First-principles data

Q: What does DFT (r2SCAN) give for CuNb [Cmcm]?
A: The minimum eigenvalue of the electron-phonon resistivity tensor ρe-ph at 300 K is 18.53 micro-ohm cm.

Task: estimate the DFT (r2SCAN) result for Cu₄Ho₂As₅ [I4/mmm].
Answer: minimum eigenvalue of the electron-phonon resistivity tensor ρe-ph at 300 K 22.64 micro-ohm cm

Q: What does DFT (PBEsol) give for Pd₆LiTe [I4/mmm]?
A: The minimum eigenvalue of the electron-phonon resistivity tensor ρe-ph at 300 K is 9.51 micro-ohm cm, the electrical resistivity anisotropy ratio (max/min) is 1.12, the phonon-limited electrical resistivity at 77 K from the Ziman formula is 1.84 micro-ohm cm, the phonon-limited TCR at 300 K is 0.354 % per K, the electron mean free time in the Drude model at 300 K is 20.4 fs and the Drude plasma frequency ωp from PBEsol is 4.84 eV.

Task: estimate the DFT (PBEsol) result for Cu2MnSe4 [P-3m1].
Answer: minimum eigenvalue of the electron-phonon resistivity tensor ρe-ph at 300 K 40.30 micro-ohm cm, average phonon-limited current spin polarization -56 %, unsigned mean current spin polarisation with phonon scattering alone 56 % and maximum spin polarization of the phonon-limited current over all directions 69 %

Task: estimate the DFT (PBEsol) result for OsTm₃ [Pnma].
Answer: minimum eigenvalue of the electron-phonon resistivity tensor ρe-ph at 300 K 97.41 micro-ohm cm, electrical resistivity anisotropy ratio (max/min) 1.06, phonon-limited electrical resistivity at 77 K from the Ziman formula 21.87 micro-ohm cm, phonon-limited TCR at 300 K 0.342 % per K, electron mean free time in the Drude model at 300 K 11.1 fs and Drude plasma frequency ωp from PBEsol 2.08 eV

Task: estimate the DFT (r2SCAN) result for Sc₃RbSe₄ [P6₃/mmc].
Answer: minimum eigenvalue of the electron-phonon resistivity tensor ρe-ph at 300 K 100.11 micro-ohm cm

Q: What does DFT (r2SCAN) give for Zr2Al3 [Fdd2] (spin-orbit: if heavy)?
A: The minimum eigenvalue of the electron-phonon resistivity tensor ρe-ph at 300 K is 24.21 micro-ohm cm, the electrical resistivity anisotropy ratio (max/min) is 2.40, the ρph(77 K) from Ziman's formula (r2SCAN, with any SOC correction) is 4.80 micro-ohm cm, the temperature coefficient of the phonon-limited resistivity at 300 K (r2SCAN, with any spin-orbit correction) is 0.378 % per K, the electron Drude lifetime τD at T = 300 K from r2SCAN, with spin–orbit correction if any is 13.5 fs and the unscreened free-carrier plasma energy (r2SCAN meta-GGA, any SOC correction included) is 3.18 eV.

Task: estimate the DFT (r2SCAN) result for Ni₂ZrY [Amm2] (spin-orbit: if heavy).
Answer: minimum eigenvalue of the electron-phonon resistivity tensor ρe-ph at 300 K 33.56 micro-ohm cm, electrical resistivity anisotropy ratio (max/min) 1.53, ρph(77 K) from Ziman's formula (r2SCAN, with any SOC correction) 7.28 micro-ohm cm, temperature coefficient of the phonon-limited resistivity at 300 K (r2SCAN, with any spin-orbit correction) 0.350 % per K, electron Drude lifetime τD at T = 300 K from r2SCAN, with spin–orbit correction if any 7.8 fs and unscreened free-carrier plasma energy (r2SCAN meta-GGA, any SOC correction included) 4.06 eV